At the DFT (PBEsol) level, ZnMn (P4/mmm) (ferromagnetic alignment) shows a unit-cell parameter a of 2.691 Å, a lattice parameter c of 3.523 Å, a D_calc of 7.832 g/cm3 and an average nearest-neighbor distance of 2.593 Å.

At the DFT (r2SCAN) level, Zn2Ni4Ti3Hf3 (I4/mmm) (I4/mmm ordering, 100% unlike pairs) shows a unit-cell parameter a of 4.380 Å, a lattice parameter c of 19.02 Å, a D_calc of 9.508 g/cm3 and an average nearest-neighbor distance of 2.678 Å.

According to DFT (r2SCAN), Sn3AuPd12 (P4/mmm) (-2% [001] uniaxial strain) has a unit-cell parameter a of 4.041 Å, a lattice parameter c of 15.60 Å, a D_calc of 11.93 g/cm3, an average nearest-neighbor distance of 2.791 Å, a minimum distance from Pd to its nearest neighbors of 2.766 Å and a maximum first-shell Pd–neighbour separation r_max of 2.858 Å.

According to DFT (r2SCAN), Ni2Y7TeSe (Imm2) (+1% [001] uniaxial strain) has a unit-cell parameter a of 3.848 Å, a lattice parameter b of 15.33 Å, a lattice parameter c of 9.605 Å, a D_calc of 5.546 g/cm3, an average nearest-neighbor distance of 2.899 Å and a minimum distance from Se to its nearest neighbors of 3.014 Å.